IrNb5 (Cmmm, #65)
functional: PBEsol
lowest optical phonon at the zone centre (negative if imaginary): 108.5 cm⁻¹

Co5Si (Cmmm, #65)
functional: PET-OMat-S (machine-learned potential)
lowest optical phonon at the zone centre (negative if imaginary): 153.0 cm⁻¹

Zr4AgCu (I422)
functional: PBEsol
lowest optical phonon at the zone centre (negative if imaginary): 62.85 cm⁻¹

Ag4SrBa3Se6 (Cm, #8), under biaxial strain of -1.5% in the (100) plane, other dimensions fixed
functional: PET-OMat-S (machine-learned potential)
lowest optical phonon at the zone centre (negative if imaginary): 37.25 cm⁻¹

BC8 Si, under uniaxial strain of +1.5% in the [001] direction
functional: MACE-MPA-0 (machine-learned potential)
lowest optical phonon at the zone centre (negative if imaginary): 116.2 cm⁻¹

CuBC4N4 (P-43m), -1.6% biaxial strain in the (001) plane
functional: r2SCAN
lowest optical phonon at the zone centre (negative if imaginary): 79.36 cm⁻¹
mean electronic relative permittivity: 3.133
long-wavelength refractive index (mean over directions): 1.770
birefringence (extraordinary less ordinary index): 0.032

Zn6Nb2Sc (P6/mmm, #191)
functional: PBEsol
lowest optical phonon at the zone centre (negative if imaginary): 99.51 cm⁻¹

CuAuZn2 (P4/mmm, #123)
functional: MACE-MPA-0 (machine-learned potential)
lowest optical phonon at the zone centre (negative if imaginary): 81.31 cm⁻¹

NbHfSi (Ima2, #46)
functional: PBEsol
lowest optical phonon at the zone centre (negative if imaginary): 121.4 cm⁻¹

monoclinic wolframite-type WCuO4 (P2/c, #13), under biaxial strain of +3% in the (010) plane, other dimensions fixed
functional: HSE06
remark: not the ground state
lowest optical phonon at the zone centre (negative if imaginary): 68.90 cm⁻¹

ZnNa2Cl4 (Cmmm, #65)
functional: r2SCAN
lowest optical phonon at the zone centre (negative if imaginary): 73.79 cm⁻¹
mean electronic relative permittivity: 2.598
long-wavelength refractive index (mean over directions): 1.612

BiTl4Sb3 (I4/mmm, #139)
functional: r2SCAN+D3(BJ)
remark: doubtful: it relaxed to a cell whose proportions differ from the given one's by over 8%
lowest optical phonon at the zone centre (negative if imaginary): -110.2 cm⁻¹

AlGa3P2As2 (R3m, #160), (11-20) plane strained biaxially by +3%
functional: r2SCAN
lowest optical phonon at the zone centre (negative if imaginary): 59.14 cm⁻¹

GaTa2B (P63/mmc, #194)
functional: PBEsol
lowest optical phonon at the zone centre (negative if imaginary): 64.67 cm⁻¹
resistivity from phonons at 300 K (in the basal plane): 15.75 μΩ cm
resistivity from phonons at 300 K (along c): 12.09 μΩ cm
electron-phonon coupling constant λ: 0.185
electrons' mean free path at 300 K: 15.70 nm

Sn2CuNiCo (P3m1, #156), (11-20) plane strained biaxially by +1%
functional: CHGNet 0.3.0 (machine-learned potential)
lowest optical phonon at the zone centre (negative if imaginary): 68.26 cm⁻¹

VBaN2 (P4/nmm, #129)
functional: HISS
lowest optical phonon at the zone centre (negative if imaginary): -886.8 cm⁻¹

beta-BiAsO4
functional: PBEsol
lowest optical phonon at the zone centre (negative if imaginary): 79.65 cm⁻¹

GeSi5C5Sn (P3m1, #156), under an applied pressure of 20 GPa
functional: GFN1-xTB (tight binding)
lowest optical phonon at the zone centre (negative if imaginary): 59.92 cm⁻¹

AlInCuLiTe4 (I-4, #82), uniaxially strained by +3% along [110], zero transverse strain
functional: PBEsol
lowest optical phonon at the zone centre (negative if imaginary): 48.79 cm⁻¹

AlGaBa2 (R3m, #160)
functional: HSE06+D3(BJ)
lowest optical phonon at the zone centre (negative if imaginary): 55.75 cm⁻¹

BeIn2SnAs2P2 (C2)
functional: PBEsol
lowest optical phonon at the zone centre (negative if imaginary): 67.79 cm⁻¹

Mg3ZnGa2Al3 (P-62m)
functional: PBEsol
lowest optical phonon at the zone centre (negative if imaginary): 109.7 cm⁻¹
resistivity from phonons at 300 K (in the basal plane): 13.23 μΩ cm
resistivity from phonons at 300 K (along c): 8.330 μΩ cm
electron-phonon coupling constant λ: 0.370
electrons' mean free path at 300 K: 12.00 nm

AlCuMg (I4mm, #107)
functional: PET-MAD-S 1.6 (machine-learned potential)
lowest optical phonon at the zone centre (negative if imaginary): 194.9 cm⁻¹

L10 NiFe (P4/mmm), +1.5% biaxial strain in the (110) plane, other dimensions held
functional: vdW-DF2
lowest optical phonon at the zone centre (negative if imaginary): 159.4 cm⁻¹

Cd4ZnS2Te3 (R3m, #160)
functional: PBEsol
lowest optical phonon at the zone centre (negative if imaginary): 21.93 cm⁻¹

Al3Ni2IrY3 (P-62m, #189)
functional: PBEsol
lowest optical phonon at the zone centre (negative if imaginary): 92.81 cm⁻¹
resistivity from phonons at 300 K (in the basal plane): 84.85 μΩ cm
resistivity from phonons at 300 K (along c): 33.00 μΩ cm
electron-phonon coupling constant λ: 0.561
electrons' mean free path at 300 K: 2.790 nm

AlIn3P3As (Cm, #8)
functional: r2SCAN
lowest optical phonon at the zone centre (negative if imaginary): 52.40 cm⁻¹

Pd2ZrSr (P4/mmm, #123), (001) plane strained biaxially by -1.5%
functional: PET-OMAD-S (machine-learned potential)
lowest optical phonon at the zone centre (negative if imaginary): 70.24 cm⁻¹

SO2Cl2 (Fdd2)
functional: rVV10
lowest optical phonon at the zone centre (negative if imaginary): -28.58 cm⁻¹

PdRuNb (P63/mmc, #194)
functional: MACE-MPA-0 (machine-learned potential)
lowest optical phonon at the zone centre (negative if imaginary): 79.80 cm⁻¹

VZnAg2Te4 (I-4, #82)
functional: PBEsol
lowest optical phonon at the zone centre (negative if imaginary): 31.31 cm⁻¹

Ni3Hf5 (P4/mmm, #123)
functional: PBEsol
lowest optical phonon at the zone centre (negative if imaginary): 41.14 cm⁻¹